DFT results

SnSrF6 in R-3, rhombohedral
functional: PBEsol
min. optical phonon freq. at Γ (imag. as negative): 72.67 cm-1
relative permittivity εr (electronic contribution, averaged over directions): 2.457
isotropically averaged refractive index n(λ → ∞): 1.567
birefringence Δn (ne − no): 0.041

ZrTe in P-6m2, -0.75% uniaxial strain along [11-20]
functional: WC
min. optical phonon freq. at Γ (imag. as negative): 201.3 cm-1

AuNaTe in P6_3mc, hexagonal
functional: PET-MAD-S 1.6 (machine-learned potential)
remark: doubtful
min. optical phonon freq. at Γ (imag. as negative): 22.58 cm-1

HgZn4STe4 in R3m
functional: PBEsol
min. optical phonon freq. at Γ (imag. as negative): 19.64 cm-1

SnCaF6 in P312, trigonal, P = 8 GPa
functional: LDA
min. optical phonon freq. at Γ (imag. as negative): 38.46 cm-1
relative permittivity εr (electronic contribution, averaged over directions): 2.376
isotropically averaged refractive index n(λ → ∞): 1.541
birefringence Δn (ne − no): 0.026

Zn2CaRbKSe4 in Cm, monoclinic
functional: PBEsol
min. optical phonon freq. at Γ (imag. as negative): 57.83 cm-1
relative permittivity εr (electronic contribution, averaged over directions): 5.221
isotropically averaged refractive index n(λ → ∞): 2.285

Sc6AlGaSi4 in C2/m
functional: PET-OMAD-S (machine-learned potential)
min. optical phonon freq. at Γ (imag. as negative): 100.4 cm-1

Y2C3N6 in C2/m, monoclinic
functional: r2SCAN
min. optical phonon freq. at Γ (imag. as negative): 110.5 cm-1

Cd2Sn2As2BiSb in C2, monoclinic, +2.4% [100] uniaxial strain
functional: r2SCAN
min. optical phonon freq. at Γ (imag. as negative): 34.98 cm-1

TiCu2Al in Fm-3m, +2% biaxial strain in the (110) plane
functional: LDA
min. optical phonon freq. at Γ (imag. as negative): 125.9 cm-1

Ga2MgGe2 in I4/mmm, tetragonal
functional: MACE-MPA-0 (machine-learned potential)
min. optical phonon freq. at Γ (imag. as negative): -44.00 cm-1

Al4YZn in Immm, orthorhombic
functional: PBEsol
min. optical phonon freq. at Γ (imag. as negative): 46.07 cm-1
electron-phonon interaction constant lambda: 0.450
average distance an electron travels between collisions at 300 K: 8.174 nm

Zn2Hg2Se3Te in R3m, rhombohedral
functional: r2SCAN
min. optical phonon freq. at Γ (imag. as negative): 18.08 cm-1

Al2RhNi in I-4m2, tetragonal
functional: PBEsol
min. optical phonon freq. at Γ (imag. as negative): 154.3 cm-1

PbPtCd2Sr in I4mm, tetragonal
functional: HSE06
min. optical phonon freq. at Γ (imag. as negative): 44.21 cm-1

PdNiVTi5 in Pmm2, orthorhombic, under biaxial strain of +3% in the (100) plane
functional: PET-OMat-S (machine-learned potential)
min. optical phonon freq. at Γ (imag. as negative): 122.7 cm-1

Si2Ge3C in Imm2, orthorhombic, under biaxial strain of +0.5% in the (001) plane
functional: r2SCAN
min. optical phonon freq. at Γ (imag. as negative): 107.3 cm-1

CuNiY2 in Amm2, orthorhombic
functional: HSE06
min. optical phonon freq. at Γ (imag. as negative): 118.5 cm-1

In3NSb2 in P3m1, trigonal
functional: PET-MAD-S 1.6 (machine-learned potential)
min. optical phonon freq. at Γ (imag. as negative): 28.31 cm-1

Ti4NO in P2/m, monoclinic, in the unit cell of Ti4CO
functional: r2SCAN
min. optical phonon freq. at Γ (imag. as negative): 163.6 cm-1

Sr6SiGeO2 in Imm2, orthorhombic, P = 0.5 GPa
functional: PBEsol
min. optical phonon freq. at Γ (imag. as negative): 14.08 cm-1

Mo7Ti in P4/mmm, tetragonal, under biaxial strain of -2% in the (001) plane
functional: r2SCAN
min. optical phonon freq. at Γ (imag. as negative): 157.7 cm-1

NiRh2MgC in P4/mmm, tetragonal
functional: PBEsol
min. optical phonon freq. at Γ (imag. as negative): 115.2 cm-1

Cu2MgCa3 in P4/mmm, tetragonal, under biaxial strain of -0.5% in the (100) plane
functional: HSE06
min. optical phonon freq. at Γ (imag. as negative): 67.33 cm-1